First-principles data

We ran r²SCAN with HSE06 band edges on the ZnO(10-10)/V2Ga5 interface (remark: this method failed its lab check) and found that its E_c − E_F at the interface is -0.38 eV and its E_F − E_v at the interface is 2.88 eV.
We ran r²SCAN+rVV10 with HSE06 band edges on a LiZn(111) (Fd-3m) contact on HfO2(010) (Pbca) (remark: this method failed a lab check: a barrier's change between two metals on one substrate) and found that its E_c − E_F at the interface is 0.97 eV and its E_F − E_v at the interface is 5.04 eV.
When a Fe3Si(110) (Fm-3m) contact on Sb2Se3(100) (Pnma) is calculated with r²SCAN+rVV10 with HSE06 band edges (remark: this method failed a lab check: a barrier's change between two metals on one substrate), the E_c − E_F at the interface is 0.41 eV and the E_F − E_v at the interface is 0.93 eV.
When the CuAu(101)/TiO2-terminated BaTiO3(001) interface is calculated with r²SCAN+rVV10 with HSE06 band edges, the E_c − E_F at the interface is 0.11 eV.
We ran r²SCAN+rVV10 with HSE06 band edges on the Td-MoTe2/monolayer MoTe2 contact (remark: this method failed a lab check: a barrier's change between two contacts, against spectra) and found that its E_c − E_F at the interface is 1.075 eV and its E_F − E_v at the interface is 0.30 eV.
When WGe2 on Ge(111) is calculated with r²SCAN with HSE06 band edges, the E_c − E_F at the interface is 0.64 eV and the E_F − E_v at the interface is 0.01 eV.
When the Au(001)/Ti-terminated PbTiO3(100) interface is calculated with r²SCAN+rVV10 with HSE06 band edges, the E_c − E_F at the interface is 1.45 eV.
When the SiGe(001)/AuCu3 interface is calculated with r²SCAN with HSE06 band edges (remark: this method failed its lab check), the E_c − E_F at the interface is 0.67 eV and the E_F − E_v at the interface is 0.37 eV.
When the Ge(001)/NbH2 interface is calculated with r²SCAN with HSE06 band edges (remark: this method failed its lab check), the E_c − E_F at the interface is 0.54 eV and the E_F − E_v at the interface is 0.11 eV.
When the CdSe(0001)/PtGe2 interface is calculated with r²SCAN with HSE06 band edges (remark: this method failed a lab check: a barrier's change between two contacts on one III–V crystal; this method failed a lab check: a barrier's change between two nitrides or other such compounds on Si or Ge), the E_c − E_F at the interface is 0.41 eV and the E_F − E_v at the interface is 1.00 eV.
When Hf2Ga on AlGaN2(10-10) is calculated with r²SCAN with HSE06 band edges (remark: this method failed its lab check), the E_c − E_F at the interface is 1.13 eV and the E_F − E_v at the interface is 3.05 eV.
When Pd on β-Ga2O3(010) is calculated with r²SCAN with HSE06 band edges (remark: this method failed its lab check), the E_c − E_F at the interface is 1.43 eV and the E_F − E_v at the interface is 2.76 eV. When Pd on Ga2O3 (β) is measured, the Schottky barrier for electrons is 1.28 eV (single crystal, (010) face, 300 K, C-V).